First-principles data

Crystal; Case; Method; Remark; Core-level Nb 3d binding-energy shift (relative to Nb on Zr's site at charge +1) [eV]
monoclinic zirconium(IV) oxide; Sr–Nb defect pair (Sr(Zr)–Nb(Zr)), charge -1, atom: Nb with 7 O at 1.84 to 2.26 Å, part of the defect; PBEsol ΔSCF on r²SCAN geometries; such values missed their lab check, which had only other elements; -0.49